Computed values

[SCAN+rVV10] HfZr4Se10 in C2/m, sheet, 2 layers: electron affinity = 5.18 eV
[r²SCAN] ZnTiO3 in P-1, (001) surface, 10.0 Å film: electron affinity = 4.17 eV
[DFT-LDA] AgRbS₃, (001) film, thickness t ≈ 10 Å (ordered-cell indices): electron affinity = 3.43 eV
[SOGGA] SnSiGe2 in P-3m1, (10-10) surface, 3.6 Å film, hydrogen-capped: electron affinity = 3.51 eV
[HSE] CdMg₄Te₅(11-20) surface in R3m, 4.6 Å thick: electron affinity = 2.89 eV
[HSE] Ge₅Si(010) surface in P2₁/m, 8.0 Å thick hydrogen-passivated film: electron affinity = 2.99 eV
[GGA-PBEsol] Na₂Ni₂S₄Ti(010) surface in C2/m, 3.5 Å thick: electron affinity = 4.49 eV
[TM] CuAsO2, neutral O vacancy in a sheet, 32-atom cell (remark: doubtful): electron affinity = 2.72 eV
[r2SCAN+rVV10] Br₄CrLi in P2/m, sheet, 2-layer: electron affinity = 5.36 eV
[r²SCAN] SSeSn, sheet: electron affinity = 5.29 eV
[HSE] Ca₃STe₂(10-10) surface in P6₃/mmc, 11.0 Å thick (remark: doubtful: the cells may differ in a second way, such as a distortion that only some of them made, so their differences needn't come from the stated change): electron affinity = 3.36 eV
[mBEEF] Pb₃SeTe₂(010) surface in C2/c, 13.4 Å thick: electron affinity = 3.86 eV
[HSE] N₃TaZr(100) surface in Pnma, 11.4 Å thick: electron affinity = 4.94 eV
[DFT-LDA] Se₆Sn₂Zr in R-3, sheet, 2-layer: electron affinity = 6.07 eV
[r2SCAN+rVV10] F₆IrK(11-20) surface in R-3m, 11.4 Å thick: electron affinity = 7.13 eV
[HSE06@PBE] SnSiO4 in Cmmm, (010) surface, 12.9 Å film: electron affinity = 5.17 eV
[DFT-LDA] MoSSe in Pnnm, sheet, 2 layers: electron affinity = 4.26 eV
[HSE] Ge₅S₂Se₂Te(010) surface in Cm, 5.9 Å thick: electron affinity = 4.01 eV
[HISS] CsBF4 in Pnma, (010) surface, 8.7 Å film: electron affinity = 0.94 eV
[HSE] Cs3K2AuAs2 in R-3m, (11-20) surface, 6.0 Å film (remark: doubtful: the result may have an error that comes from the set-up or the analysis): electron affinity = 1.16 eV
[rev-vdW-DF2] Hf₂S₇Se₃Zr₃ in Cm, sheet, 2-layer (remark: doubtful): electron affinity = 5.48 eV
[r²SCAN] As₄GaIn₃(11-20) surface in P3m1, 6.3 Å thick: electron affinity = 4.22 eV
[r2SCAN+D4] CdS₂SeZn₂(11-20) surface in R3m, 9.8 Å thick: electron affinity = 3.73 eV
[optPBE-vdW] HfS₄Zr in C2/m, sheet, 2-layer: electron affinity = 5.41 eV